When a substitutional beryllium impurity at the tungsten site (Be_W) in ditungsten carbide (W2C) (P-31m) is calculated with optB86b-vdW on r2SCAN geometries (remark: not checked against measurements), the solution energy of Be relative to bulk Be and bulk W is 0.79 eV. When a substitutional antimony impurity at the niobium site (Sb_Nb) in diniobium nitride (Nb2N) (P-31m) is calculated with optB86b-vdW on r2SCAN geometries (remark: not checked against measurements), the solution energy of Sb relative to bulk Sb and bulk Nb is 3.76 eV. We ran RPBE on rescaled r2SCAN geometries on P bound to the Ta vacancy in tantalum nitride (TaN) (P-62m) (symmetry-distinct Ta site of lowest energy, P–N coordination number 3, vacancy creation included, P2 gas and elemental Ta as reservoirs) (remark: not checked against measurements) and found that its solution energy without ZPE correction is 3.26 eV and its ΔE_sol (with r2SCAN ZPE correction) is 3.31 eV. We ran RPBE on r2SCAN geometries on La on V's site in VN (P-6m2) (rich limits set by the pure elements or spontaneous vacancies, ignoring other compounds) (remark: not checked against measurements) and found that its solution energy of La under V-rich conditions, relative to bulk La is 6.89 eV and its solution energy of La under N-rich conditions, relative to bulk La is 4.94 eV. When a substitutional iron impurity at the tantalum site (Fe_Ta) in ditantalum nitride (Ta2N) (P-31m) is calculated with DFT-r2SCAN (remark: not checked against measurements), the solution energy of Fe relative to bulk Fe and bulk Ta is 1.98 eV. When a substitutional indium impurity at the osmium site (In_Os) in AlOs (Pm-3m) is calculated with optB86b-vdW on r2SCAN geometries (remark: not checked against measurements), the solution energy of In relative to bulk In and bulk Os is 1.24 eV. We ran DFT-r2SCAN on I bound to the Al vacancy in platinum dialuminide (PtAl2) (Fm-3m) (I coordinated by 4 Pt and 6 Al, vacancy formation energy included, I from HI releasing H2, removed Al referenced to elemental Al) (remark: not checked against measurements) and found that its solution energy without ZPE correction is 3.19 eV and its ZPE-corrected solution energy is 3.21 eV. When an extra Sn atom in amorphous Ti47N33O20 (relaxed from the largest voids, mean over sites) is calculated with PBEsol on r2SCAN geometries (remark: not checked against measurements; a learned potential made the glass), the solution energy with bulk tin as the reference state is 1.70 eV. We ran optB86b-vdW on r2SCAN geometries on interstitial Sb in NbN (P-6m2) (remark: not checked against measurements; it pushes an atom of N off its site) and found that its E_sol(Sb) vs. bulk Sb is 13.23 eV. When Sb on V's site in V2N (P-31m) is calculated with PBEsol on r2SCAN geometries (remark: not checked against measurements), the solution energy of Sb relative to bulk Sb and bulk V is 4.89 eV. We ran r2SCAN+rVV10 on rescaled r2SCAN geometries on iodine in an interstitial position (I_i) in titanium disilicide (TiSi2) (Fddd) (energetically most favorable site, I from gaseous I2 dislodges Si and takes its place, 5 Ti and 10 Si around I, host Si moved off regular sites) (remark: not checked against measurements; the small cell strains the interstitial, raising its energy) and found that its solution energy without ZPE correction is 4.61 eV and its ΔE_sol (with r2SCAN ZPE correction) is 4.64 eV. We ran RPBE on r2SCAN geometries on a substitutional beryllium impurity at the titanium site (Be_Ti) in titanium monosilicide (TiSi) (Pnma) (Δμ_i ≤ 0 and vacancy E_f ≥ 0 as the only bounds on the rich limits, no limits from other compounds) (remark: not checked against measurements) and found that its solution energy of Be under Ti-rich conditions, relative to bulk Be is 3.15 eV and its solution energy of Be under Si-rich conditions, relative to bulk Be is 1.67 eV.